Calculations on double perovskite Sr2AlTaO6 (space group Fm-3m) (+1.2% uniaxial strain along [001]) with DFT (LDA) (remark: without LO-TO splitting) yield a maximum zone-center phonon frequency (no LO-TO splitting) of 876 1/cm.
With DFT-r2SCAN, we obtain for MgRuPb2O6 (magnesium ruthenium lead oxide) (space group C2/m) a density of electronic states g(E) within roughly 0.2 eV on either side of the Fermi level of 0.198 states/eV per atom, a DOS spin polarization near EF of 91.82 % and a largest on-site spin moment of 1.329 Bohr magnetons.